First-principles data

formula & system & functional & remark & number of broken back bonds per cell \\
\hline
initially clean, unterminated 4H-SiC(11-20) after adsorbing 14.9 nm⁻² of O & simulation cell with a 1.07 nm² cross-section parallel to the surface & r2SCAN+rVV10 & a lower structure may exist; a rebuilt layer, which a real surface needn't reach & 24 \\